Calculated properties

With DLPNO-CCSD(T)/CBS//B3LYP-D4 plus ωB97M-V/SMD solvation, we obtain for the aqueous cleavage of the Si-N bond of Si(OH)3-NH2 (a cluster model of silicon nitride) by acid hydrolysis with H3O⁺ (1 further explicit water, etchant at 1 mol/L, associative path) (remark: this method missed its lab check; with so few waters the separated reactants lie too high, so the etchant seems too reactive; ωB97M-V's Si-N barriers are far below those from measured etch rates) a Gibbs free energy of activation ΔG‡ at 25 °C for the greatest climb from the reactants or any previously reached minimum of 39.6 kJ mol⁻¹ and a log10 of the pseudo-first-order Eyring rate constant per bond in s⁻¹ at 25 °C and 1 mol/L etchant of 5.9.
With DLPNO-CCSD(T)/CBS//B3LYP-D4 plus ωB97M-V/SMD solvation, we obtain for Si–Cl bond rupture in liquid water by H2O attack on SiH2(SiH3)–Cl (a model cluster for halogen-etched Si) (associative pathway in pure water, 3 extra explicit H2O) (remark: this method missed its lab check; rough, as its top isn't a saddle) a Gibbs free energy of activation ΔG‡ at 25 °C for the greatest climb from the reactants or any previously reached minimum of 35.4 kJ mol⁻¹ and a per-bond log10 TST rate (rate in s⁻¹) in water alone at T = 25 °C of 6.6.
With ωB97M-V/SMD//B3LYP-D4, we obtain for the Si-N cleavage reaction in silicon nitride wet etching by aqueous H2PO4⁻ (model cluster Si(NHSiH3)2(OH)-NHSiH3) (microsolvated by 3 extra waters, 1 mol/L etchant, associative route, not the most favorable path found) (remark: this method missed its lab check; ωB97M-V's Si-N barriers are far below those from measured etch rates) a Gibbs free energy of activation ΔG‡ at 25 °C for the greatest climb from the reactants or any previously reached minimum of 58.8 kJ mol⁻¹.
With r2SCAN-D4/SMD//B3LYP-D4, we obtain for Si-H bond oxidation by H2O2 in water (SiGe cluster model Si(GeH3)(SiH3)(OH)-H) (3 further explicit waters, etchant at 1 mol/L, a second alternative to the lowest path found, one-step oxidation) (remark: this method missed its lab check) a Gibbs free energy of activation ΔG‡ at 25 °C for the greatest climb from the reactants or any previously reached minimum of 83.1 kJ mol⁻¹.
With ωB97M-V/C-PCM//B3LYP-D4, we obtain for the Si-N cleavage reaction in silicon nitride wet etching by aqueous OH⁻ (model cluster Si(NHSiH3)(OH)2-NHSiH3) (microsolvated by 3 extra waters, 1 mol/L etchant, associative route, not the most favorable path found) (remark: this method missed its lab check; ωB97M-V's Si-N barriers are far below those from measured etch rates) a Gibbs free energy of activation ΔG‡ at 25 °C for the greatest climb from the reactants or any previously reached minimum of 69.0 kJ mol⁻¹.
With ωB97M-V/SMD//B3LYP-D4, we obtain for the aqueous cleavage of the Si-N bond of SiF3-NHSiH3 (a cluster model of silicon nitride) by water (helped by HF) (3 further explicit waters, etchant at 1 mol/L, associative path) (remark: this method missed its lab check; another path, with a much lower barrier, may be taken instead; rough, as its top isn't a saddle; ωB97M-V's Si-N barriers are far below those from measured etch rates) a Gibbs free energy of activation ΔG‡ at 25 °C for the greatest climb from the reactants or any previously reached minimum of 30.3 kJ mol⁻¹ and a log10 of the pseudo-first-order Eyring rate constant per bond in s⁻¹ at 25 °C and 1 mol/L etchant of 7.5.
With r2SCAN-D4/SMD//B3LYP-D4, we obtain for the aqueous cleavage of the Si-Si bond of SiF-Si at a corner of a ten-atom cage cut from silicon and capped with H, as on a (111) face (a cluster model of silicon) by F⁻ (microsolvated by 3 extra waters, 1 mol/L etchant, associative route, not the most favorable path found) (remark: this method missed its lab check) a Gibbs free energy of activation ΔG‡ at 25 °C for the greatest climb from the reactants or any previously reached minimum of 81.7 kJ mol⁻¹.
Calculations on NH3-assisted hydrolysis of the Si–C bond in Si(OSiH3)3-CH3 (a low-k organosilicate cluster model) in aqueous solution (3 extra explicit H2O, [etchant] = 1 M, associative pathway) with ωB97M-V/C-PCM//B3LYP-D4 (remark: this method missed its lab check) yield a Gibbs free energy of activation ΔG‡ at 25 °C for the greatest climb from the reactants or any previously reached minimum of 175.6 kJ mol⁻¹ and a log10 of the pseudo-first-order Eyring rate constant per bond in s⁻¹ at 25 °C and 1 mol/L etchant of -18.0.
With PBE0-D3(BJ)/SMD//B3LYP-D4, we obtain for Ge–Ge oxidation in Ge(GeH3)F2–GeH3 (Ge cluster model) by HO2⁻(aq) (stepwise oxidation mechanism, 3 additional explicit waters, etchant concentration 1 mol/L) (remark: this method missed its lab check; ωB97M-V's barriers for Ge and SiGe are far above those from measured etch rates) a ΔG‡ at 25 °C (maximum rise in G from the reactants or any prior on- or off-path minimum) of 66.3 kJ mol⁻¹ and a log10 of the pseudo-first-order Eyring rate constant per bond in s⁻¹ at 25 °C and 1 mol/L etchant of 1.2.
Calculations on Si-O bond breaking by aqueous N(CH3)4⁺ OH⁻ etchant in the Si(CH3)3-OSiH3 cluster model of low-k carbon-doped oxide (3 extra explicit H2O, [preassociated etchant] = 1 M, associative mechanism) with PBE0-D3(BJ)/SMD//B3LYP-D4 (remark: this method missed its lab check) yield a Gibbs free energy of activation ΔG‡ at 25 °C for the greatest climb from the reactants or any previously reached minimum of 74.0 kJ mol⁻¹ and a log10 of the Eyring rate constant per bond (s⁻¹) at 25 °C and 1 M preassociated etchant of -0.2.
Calculations on Zr–O bond cleavage by H3PO4 in the zirconium silicate cluster model Zr(OH)3-OSi(OH)3 in aqueous solution (3 additional explicit H₂O, etchant at 1 mol L⁻¹, path starting with binding of the new group at the metal center) with r2SCAN-D4/SMD//B3LYP-D4 (remark: this method missed its lab check; the metal has fewer neighbors than in many solids, so may react far more easily than its film; the metal may hold too few waters; ωB97M-V's barriers on metals are below measured ones; forms with a further bridge, which can be much lower, were left out) yield a Gibbs free energy of activation ΔG‡ at 25 °C for the greatest climb from the reactants or any previously reached minimum of 47.6 kJ mol⁻¹ and a log10 of the pseudo-first-order Eyring rate constant per bond in s⁻¹ at 25 °C and 1 mol/L etchant of 4.4.
With LC-ωPBE-D3(BJ)/SMD//B3LYP-D4, we obtain for the rupture of the Si–Si bond in SiH(SiH3)2-SiH3 (a cluster representing silicon) on acid hydrolysis with H3O⁺ in aqueous medium (direct mechanism with no adduct intermediate, 3 additional explicit waters, etchant concentration 1 mol/L) (remark: this method missed its lab check; probably too high, as the hydronium must stay beside the bond) a Gibbs free energy of activation ΔG‡ at 25 °C for the greatest climb from the reactants or any previously reached minimum of 198.7 kJ mol⁻¹ and a log10 of the pseudo-first-order Eyring rate constant per bond in s⁻¹ at 25 °C and 1 mol/L etchant of -22.0.
With ωB97M-V/C-PCM//B3LYP-D4, we obtain for Si–Si bond cleavage by water in the Si cluster model SiH2(SiH3)-SiH3 in the aqueous phase (direct reaction in pure water with 3 more waters included explicitly, no intermediate adduct) (remark: this method missed its lab check) a Gibbs free energy of activation ΔG‡ at 25 °C for the greatest climb from the reactants or any previously reached minimum of 142.5 kJ mol⁻¹ and a per-bond log10 TST rate (rate in s⁻¹) in water alone at T = 25 °C of -12.2.
Calculations on the aqueous oxidation of the Si-Si bond of Si(OH)-Si under the dimer of a nine-atom cage cut from Si(100) and capped with H (a cluster model of silicon) by peracetic acid (stepwise oxidation mechanism, 3 additional explicit waters, etchant concentration 1 mol/L) with r2SCAN-D4/SMD//B3LYP-D4 (remark: this method missed its lab check) yield a Gibbs free energy of activation ΔG‡ at 25 °C for the greatest climb from the reactants or any previously reached minimum of 60.3 kJ mol⁻¹ and a log10 of the pseudo-first-order Eyring rate constant per bond in s⁻¹ at 25 °C and 1 mol/L etchant of 2.2.
With ωB97M-V/SMD//B3LYP-D4, we obtain for the breaking of the Si-C bond in a cluster model of SiCN, Si(NH2)3-CH2SiH3, on reaction with HF in the aqueous phase (3 extra explicit H2O, [etchant] = 1 M, associative pathway) (remark: this method missed its lab check; probably overstates the barrier, as another protonated group would leave first) a ΔG‡ at 25 °C (maximum rise in G from the reactants or any prior on- or off-path minimum) of 124.0 kJ mol⁻¹, a log10 of the pseudo-first-order Eyring rate constant per bond in s⁻¹ at 25 °C and 1 mol/L etchant of -8.9 and a log_10 of the per-bond second-order Eyring rate constant (M⁻¹ s⁻¹) at 25 °C in the dilute limit of 0.2.
Calculations on the aqueous oxidation of the Si-C bond of Si(OSiH3)3-CH3 (a cluster model of a low-k organosilicate) by H2SO5 (3 further explicit waters, etchant at 1 mol/L, its parts already together, multistep oxidation) with r2SCAN-D4/SMD//B3LYP-D4 (remark: this method missed its lab check) yield a Gibbs free energy of activation ΔG‡ at 25 °C for the greatest climb from the reactants or any previously reached minimum of 120.6 kJ mol⁻¹ and a log10 of the Eyring rate constant per bond (s⁻¹) at 25 °C and 1 M preassociated etchant of -8.3.
With PBE0-D3(BJ)/SMD//B3LYP-D4, we obtain for the attack of aqueous OH⁻ on the SiGe cluster model GeH(SiH3)2-GeH3 with cleavage of the Ge–Ge bond (direct mechanism with no adduct intermediate, 3 additional explicit waters, etchant concentration 1 mol/L) (remark: this method missed its lab check; ωB97M-V's barriers for Ge and SiGe are far above those from measured etch rates) a Gibbs free energy of activation ΔG‡ at 25 °C for the greatest climb from the reactants or any previously reached minimum of 114.5 kJ mol⁻¹ and a log10 of the pseudo-first-order Eyring rate constant per bond in s⁻¹ at 25 °C and 1 mol/L etchant of -7.3.
Calculations on Si–N bond rupture upon H3PO4 attack on the silicon nitride model compound Si(NH2)F2-NH2 in aqueous media (microsolvated by 3 extra waters, 1 mol/L etchant, associative route, not the most favorable path found) with ωB97M-V/C-PCM//B3LYP-D4 (remark: this method missed its lab check; ωB97M-V's Si-N barriers are far below those from measured etch rates) yield a Gibbs free energy of activation ΔG‡ at 25 °C for the greatest climb from the reactants or any previously reached minimum of 59.6 kJ mol⁻¹.
With LC-ωPBE-D3(BJ)/SMD//B3LYP-D4, we obtain for the aqueous cleavage of the Si-O bond of Si(OH)3-OSi(OH)3 (a cluster model of SiO2) by F⁻ with NH4⁺ (3 further explicit waters, etchant at 1 mol/L, its parts already together, associative path) (remark: this method missed its lab check) a Gibbs free energy of activation ΔG‡ at 25 °C for the greatest climb from the reactants or any previously reached minimum of 55.4 kJ mol⁻¹ and a log10 of the Eyring rate constant per bond (s⁻¹) at 25 °C and 1 M preassociated etchant of 3.1.
With PBE0-D3(BJ)/SMD//B3LYP-D4, we obtain for the aqueous cleavage of the Ta-N bond of TaO(OH)2-NHTaO(OH)2 (a cluster model of the oxidised surface of a nitride of Ta) by HO2⁻ (keeping its O-O bond) (3 additional explicit H₂O, etchant at 1 mol L⁻¹, path starting with binding of the new group at the metal center) (remark: this method missed its lab check; a lower path may exist; the metal has fewer neighbors than in many solids, so may react far more easily than its film; the metal may hold too few waters; ωB97M-V's barriers on metals are below measured ones; forms with a further bridge, which can be much lower, were left out) a ΔG‡ at 25 °C (maximum rise in G from the reactants or any prior on- or off-path minimum) of 56.7 kJ mol⁻¹ and a log10 of the pseudo-first-order Eyring rate constant per bond in s⁻¹ at 25 °C and 1 mol/L etchant of 2.9.
Calculations on the aqueous cleavage of the Si-Si bond of Si(GeH3)(SiH3)(OH)-SiH3 (a cluster model of SiGe) by HF2⁻ (3 further explicit waters, etchant at 1 mol/L, an alternative to the lowest path found, associative path) with r2SCAN-D4/SMD//B3LYP-D4 (remark: this method missed its lab check) yield a Gibbs free energy of activation ΔG‡ at 25 °C for the greatest climb from the reactants or any previously reached minimum of 82.8 kJ mol⁻¹.
Calculations on OH⁻ attack on SiH2(SiH3)-H (a cluster representing silicon) with Si–H cleavage in water (microsolvated by 3 extra waters, 1 mol/L etchant, associative route, not the most favorable path found) with DLPNO-CCSD(T)/CBS//B3LYP-D4 plus ωB97M-V/SMD solvation (remark: this method missed its lab check) yield a Gibbs free energy of activation ΔG‡ at 25 °C for the greatest climb from the reactants or any previously reached minimum of 89.3 kJ mol⁻¹.
Calculations on the aqueous cleavage of the Si-O bond of Si(CH(CH3)2)(OH)2-OSiH3 (a cluster model of a low-k film or a silane's monolayer) by acid hydrolysis with H3O⁺ (3 extra explicit H2O, [etchant] = 1 M, associative pathway) with LC-ωPBE-D3(BJ)/SMD//B3LYP-D4 (remark: this method missed its lab check; probably too high, as the hydronium must stay beside the bond) yield a Gibbs free energy of activation ΔG‡ at 25 °C for the greatest climb from the reactants or any previously reached minimum of 97.0 kJ mol⁻¹ and a log10 of the pseudo-first-order Eyring rate constant per bond in s⁻¹ at 25 °C and 1 mol/L etchant of -4.2.
Calculations on Si–N bond cleavage in SiH2(NH2)–NHSiH3 (cluster model of H-rich nitride or polysilazane) by HF in aqueous solution (explicit solvation by 3 further H2O, 1 mol/L etchant, second pathway other than the lowest identified, proceeding associatively) with ωB97M-V/SMD//B3LYP-D4 (remark: this method missed its lab check; ωB97M-V's Si-N barriers are far below those from measured etch rates) yield a Gibbs free energy of activation ΔG‡ at 25 °C for the greatest climb from the reactants or any previously reached minimum of 80.1 kJ mol⁻¹.
With ωB97M-V/SMD//B3LYP-D4, we obtain for the aqueous B(OH)2-OB(OH)2 + HF2⁻ reaction (B–O cleavage, B2O3 cluster model) (3 extra explicit H2O, [etchant] = 1 M, associative pathway) (remark: this method missed its lab check) a Gibbs free energy of activation ΔG‡ at 25 °C for the greatest climb from the reactants or any previously reached minimum of 47.2 kJ mol⁻¹, a log10 of the pseudo-first-order Eyring rate constant per bond in s⁻¹ at 25 °C and 1 mol/L etchant of 4.5 and a log_10 of the per-bond second-order Eyring rate constant (M⁻¹ s⁻¹) at 25 °C in the dilute limit of 4.5.
With PBE0-D3(BJ)/SMD//B3LYP-D4, we obtain for the breaking of the Si-N bond in a cluster model of SiCN, Si(NH2)3-N(CH3)2, on reaction with HF in the aqueous phase (3 extra explicit H2O, [etchant] = 1 M, associative pathway) (remark: this method missed its lab check; ωB97M-V's Si-N barriers are far below those from measured etch rates) a Gibbs free energy of activation ΔG‡ at 25 °C for the greatest climb from the reactants or any previously reached minimum of 31.4 kJ mol⁻¹ and a log10 of the pseudo-first-order Eyring rate constant per bond in s⁻¹ at 25 °C and 1 mol/L etchant of 7.3.
With r2SCAN-D4/SMD//B3LYP-D4, we obtain for the aqueous oxidation of the Si-Si bond of Si(SiH3)2(OH)-SiH3 (a cluster model of silicon) by HO2⁻ (2 further explicit waters, etchant at 1 mol/L, multistep oxidation) (remark: this method missed its lab check) a Gibbs free energy of activation ΔG‡ at 25 °C for the greatest climb from the reactants or any previously reached minimum of 29.9 kJ mol⁻¹ and a log10 of the pseudo-first-order Eyring rate constant per bond in s⁻¹ at 25 °C and 1 mol/L etchant of 7.6.
Calculations on hydrolytic cleavage of the silicon–nitrogen bond of the SiCN model compound Si(NH2)3-N(CH3)SiH3 facilitated by aqueous H3PO4 (3 extra explicit H2O, [etchant] = 1 M, associative pathway) with LC-ωPBE-D3(BJ)/SMD//B3LYP-D4 (remark: this method missed its lab check; probably overstates the barrier, as another protonated group would leave first; rough, as its top isn't a saddle; B3LYP-D4 and ωB97M-V disagree, so the saddle may be misplaced; ωB97M-V's Si-N barriers are far below those from measured etch rates) yield a Gibbs free energy of activation ΔG‡ at 25 °C for the greatest climb from the reactants or any previously reached minimum of 84.8 kJ mol⁻¹ and a log10 of the pseudo-first-order Eyring rate constant per bond in s⁻¹ at 25 °C and 1 mol/L etchant of -2.1.
With LC-ωPBE-D3(BJ)/SMD//B3LYP-D4, we obtain for Si–O bond scission by water in the low-k SiOCH cluster model Si(CH3)2(OH)–OSiH3 under aqueous conditions (+3 explicit H2O, pure H2O, associative, not the lowest path found) (remark: this method missed its lab check) a Gibbs free energy of activation ΔG‡ at 25 °C for the greatest climb from the reactants or any previously reached minimum of 128.6 kJ mol⁻¹.
With ωB97M-V/C-PCM//B3LYP-D4, we obtain for the breaking of a residual Si–Cl bond in SiO2 (modeled as a Si(OSiH3)(OH)2-Cl cluster) by HF2⁻ in water (3 extra explicit H2O, [etchant] = 1 M, associative pathway) (remark: this method missed its lab check) a Gibbs free energy of activation ΔG‡ at 25 °C for the greatest climb from the reactants or any previously reached minimum of 25.1 kJ mol⁻¹ and a log10 of the pseudo-first-order Eyring rate constant per bond in s⁻¹ at 25 °C and 1 mol/L etchant of 8.4.
With LC-ωPBE-D3(BJ)/SMD//B3LYP-D4, we obtain for the aqueous reaction in which water, with the help of ethane-1,2-diamine, splits the Si–C bond of Si(OH)3–CH3 (a cluster model of a low-dielectric-constant organosilicate) (3 extra explicit H2O, [etchant] = 1 M, associative pathway) (remark: this method missed its lab check) a Gibbs free energy of activation ΔG‡ at 25 °C for the greatest climb from the reactants or any previously reached minimum of 165.8 kJ mol⁻¹ and a log10 of the pseudo-first-order Eyring rate constant per bond in s⁻¹ at 25 °C and 1 mol/L etchant of -16.3.
Calculations on the Si-N cleavage reaction in silicon nitride wet etching by aqueous H2F3⁻ (model cluster Si(OH)3-N(SiH3)2) (3 extra explicit H2O, [etchant] = 1 M, associative pathway) with LC-ωPBE-D3(BJ)/SMD//B3LYP-D4 (remark: this method missed its lab check; ωB97M-V's Si-N barriers are far below those from measured etch rates) yield a Gibbs free energy of activation ΔG‡ at 25 °C for the greatest climb from the reactants or any previously reached minimum of 59.3 kJ mol⁻¹ and a log10 of the pseudo-first-order Eyring rate constant per bond in s⁻¹ at 25 °C and 1 mol/L etchant of 2.4.